Simulation summary

At the r²SCAN level, Sc10Ga3Ge3 (P-62m) shows a mean Bader charge (Sc) of 1.35 e, a mean Bader charge (Ga) of -2.26 e and a mean Bader charge (Ge) of -2.22 e.
At the r²SCAN level, Sr3NiIn3 (C2/m) shows a plasma frequency of 3.05 eV, a rms Fermi velocity of 4.47 ×10⁵ m/s, a resistivity times mean free path of 25.8 ×10⁻¹⁶ Ω m², a lowest plasma frequency of 1.53 eV, a highest plasma frequency of 4.69 eV and a resistivity times mean free path along best axis of 11.9 ×10⁻¹⁶ Ω m².
According to r2SCAN+U+rVV10, CsTlCoCl4 (P2_1/m) has a nearest neighbours (Co–Cl) of 2.26 Å, a nearest neighbours (Tl–Cl) of 3.14 Å and a nearest neighbours (Cs–Cl) of 3.40 Å.
At the r²SCAN level, hexagonal Gd2O3 shows a mean spins with what they induce (Gd) of 7 μB.
According to r2SCAN+rVV10, BaAu2BiSb (P21/m) has an elastic constant (C44) of 28.9 GPa, an elastic constant (C55) of 28.0 GPa, an elastic constant (C66) of 28.2 GPa, an elastic constant (C15) of 1.1 GPa, an elastic constant (C25) of -3.6 GPa and an elastic constant (C35) of 4.1 GPa.
According to r²SCAN, AgSnSeF (P4/nmm) has a volume of 19.5 Å³ per atom.
At the r²SCAN level, Ni2In3 (P-3m1) shows a permittivity at 633 nm (ε1) of 2.2 and a permittivity at 633 nm (ε2) of 21.
At the r²SCAN level, Ni6Zn5Ge (Immm) shows a states at the Fermi level per eV per atom of its element (Ni 3d) of 0.46, a states at the Fermi level per eV per atom of its element (Zn 3d) of 0.009, a states at the Fermi level per eV per atom of its element (Ge 4s) of 0.038 and a states at the Fermi level per eV per atom of its element (Ge 4p) of 0.42.
At the r2SCAN+rVV10 level, C24H32N8O6S2 (P-1) shows an electrons per atom (filled shells, N 2p) of 3.6, a band centre from the valence band top (filled shells, N 2p) of -5.13 eV, an electrons per atom (filled shells, S 3p) of 1.5 and a band centre from the valence band top (filled shells, S 3p) of -7.67 eV.
According to r²SCAN, Au5ZnAl2 (C2/c) has a plasma frequency of 5.08 eV, a rms Fermi velocity of 7.51 ×10⁵ m/s, a resistivity times mean free path of 15.6 ×10⁻¹⁶ Ω m², a lowest plasma frequency of 4.74 eV, a highest plasma frequency of 5.63 eV and a resistivity times mean free path along best axis of 13.6 ×10⁻¹⁶ Ω m².
According to r²SCAN, La2Pt4GaP3 (P-4m2) has a states at the Fermi level of 0.36 per eV per atom.
According to r²SCAN, CaLa2SnC (P4/mmm) has a bulk modulus of 61 GPa.
At the HSE06 level, KCuPuS3 (Cmcm) shows a calculated band gap of 1.30 eV.
According to r2SCAN+rVV10 shifted to the HSE06 gap, ordered Cd0.5Zn0.5Te (Cm) has a refractive index at 589 nm (along b) of 2.99, a refractive index at 589 nm (at 18° from c) of 3.02 and a refractive index at 589 nm (at 46° from a) of 3.06.
According to HSE06, Ba3Bi2ThO9 (P-3m1) has a calculated band gap of 0.00 eV.
According to r²SCAN, Mg3Al7Si4O22 (Amm2) has a volume of 10.3 Å³ per atom.